Q: What does Boltzmann transport with scattering in proportion to the density of states (r2SCAN's bands fitted to HSE06's, with spin-orbit coupling) give for Ag₂ZnGeTe₄ [I-4] (temperature: 300, bands: hse06, doping: 19)?
A: The Seebeck coefficient with 10¹⁹ electrons per cm³ at 300 K, with scattering in proportion to the density of states is -167 μV/K and the Seebeck coefficient with 10¹⁹ holes per cm³ at 300 K, with scattering in proportion to the density of states is 100 μV/K.

Task: estimate the Boltzmann transport with scattering in proportion to the density of states (r2SCAN's bands fitted to HSE06's, with spin-orbit coupling) result for Ti8O13 [R-3] (temperature: 300, bands: hse06, doping: 19).
Answer: Seebeck coefficient with 10¹⁹ electrons per cm³ at 300 K, with scattering in proportion to the density of states -328 μV/K and Seebeck coefficient with 10¹⁹ holes per cm³ at 300 K, with scattering in proportion to the density of states 174 μV/K

Q: What does Boltzmann transport with scattering in proportion to the density of states (r2SCAN's bands fitted to HSE06's, with spin-orbit coupling) give for MgAl₂GeN₄ [Pmn2₁] (temperature: 300, bands: hse06, doping: 19)?
A: The Seebeck coefficient with 10¹⁹ electrons per cm³ at 300 K, with scattering in proportion to the density of states is -114 μV/K and the Seebeck coefficient with 10¹⁹ holes per cm³ at 300 K, with scattering in proportion to the density of states is 290 μV/K.

Task: estimate the Boltzmann transport with scattering in proportion to the density of states (r2SCAN's bands fitted to HSE06's, with spin-orbit coupling) result for BiSb₃Te₆ [Pm] (temperature: 300, bands: hse06, doping: 19).
Answer: Seebeck coefficient with 10¹⁹ electrons per cm³ at 300 K, with scattering in proportion to the density of states -80 μV/K and Seebeck coefficient with 10¹⁹ holes per cm³ at 300 K, with scattering in proportion to the density of states 149 μV/K

Q: What does Boltzmann transport with scattering in proportion to the density of states (r2SCAN's bands fitted to HSE06's, with spin-orbit coupling) give for K₅AuI₄ [I4/mmm] (temperature: 300, bands: hse06, doping: 19)?
A: The Seebeck coefficient with 10¹⁹ electrons per cm³ at 300 K, with scattering in proportion to the density of states is -322 μV/K and the Seebeck coefficient with 10¹⁹ holes per cm³ at 300 K, with scattering in proportion to the density of states is 459 μV/K.

Task: estimate the Boltzmann transport with scattering in proportion to the density of states (r2SCAN's bands fitted to HSE06's, with spin-orbit coupling) result for zinc-blende GeSi [F-43m] (temperature: 300, bands: hse06, doping: 19).
Answer: Seebeck coefficient with 10¹⁹ electrons per cm³ at 300 K, with scattering in proportion to the density of states -261 μV/K and Seebeck coefficient with 10¹⁹ holes per cm³ at 300 K, with scattering in proportion to the density of states 166 μV/K

Task: estimate the Boltzmann transport with scattering in proportion to the density of states (r2SCAN's bands fitted to HSE06's, with spin-orbit coupling) result for CuSbS [Pnma] (temperature: 300, bands: hse06, doping: 19).
Answer: Seebeck coefficient with 10¹⁹ electrons per cm³ at 300 K, with scattering in proportion to the density of states -261 μV/K and Seebeck coefficient with 10¹⁹ holes per cm³ at 300 K, with scattering in proportion to the density of states 145 μV/K

Task: estimate the Boltzmann transport with scattering in proportion to the density of states (r2SCAN's bands fitted to HSE06's, with spin-orbit coupling) result for Bi₃ScSe₆ [P2₁/m] (temperature: 300, bands: hse06, doping: 19).
Answer: Seebeck coefficient with 10¹⁹ electrons per cm³ at 300 K, with scattering in proportion to the density of states -173 μV/K and Seebeck coefficient with 10¹⁹ holes per cm³ at 300 K, with scattering in proportion to the density of states 237 μV/K

Task: estimate the Boltzmann transport with scattering in proportion to the density of states (r2SCAN's bands fitted to HSE06's, with spin-orbit coupling) result for Sb₂TeSe₂ [R-3m] (temperature: 300, bands: hse06, doping: 19).
Answer: Seebeck coefficient with 10¹⁹ electrons per cm³ at 300 K, with scattering in proportion to the density of states -66 μV/K and Seebeck coefficient with 10¹⁹ holes per cm³ at 300 K, with scattering in proportion to the density of states 106 μV/K